Computed values

PET-OMat-S (machine-learned potential) run on La2Co5PtAl4 (Cmmm) (remark: doubtful: the cell and its end members may not have kept one structure) finished: energy of mixing from LaPt3Al2 and LaCo3Al2 in the P6/mmm structure = -19.20 meV/atom
OFR2 run on Al2PtCo2La (No. 66) (remark: doubtful: the cell and its end members may not have kept one structure) finished: energy of mixing from LaPt3Al2 and LaCo3Al2 in the P6/mmm structure = -25.36 meV/atom